DFT results

| compound | symmetry | system | theory | remark | result | lab value |
|---|---|---|---|---|---|---|
| rhombohedral yttrium iodide YI3 | R-3, No. 148 | - | diffusion Monte Carlo on cohesion (with LDA's fixed nodes) | - | cohesive energy E_coh from diffusion quantum Monte Carlo 3.82 eV atom⁻¹ | cohesive energy 3.46 eV per atom (heats of formation) |
| delafossite CuFeO2 | R-3m | - | HSE06 | - | theoretical energy gap 1.61 eV | band gap 1.5 eV (delafossite, indirect, approximate) |
| In4SeS5 | Pmmn | (021) surface | r2SCAN | may be polar | surface formation energy 0.28 J m-2 | - |
| tetragonal niobium phosphide Nb3P | I-4, No. 82 | - | r2SCAN | - | ΔEf -0.70 eV atom⁻¹ | - |
| monoclinic potassium cobalt platinum sulfide K2CoPt2S4 | C2/m, No. 12 | - | r2SCAN+U | - | incompressibility 30 GPa | - |
| cubic cesium tantalum chloride Cs2TaCl6 | Fm-3m, No. 225 | - | r2SCAN | - | modulus of rigidity (G) 5 GPa; Young's modulus E 13 GPa | - |
| monoclinic SiC4H8Br4 | P21/m, No. 11 | - | HSE06 | - | theoretical minimum vertical gap between the valence and conduction bands 5.48 eV | - |
| defect chalcopyrite MnGa2Se4 | - | - | the RPA on the spins' coupling (on r2SCAN+U's orbitals) | too small to rank the orders | RPA ferromagnetic stabilization energy 0.0 meV per magnetic atom | - |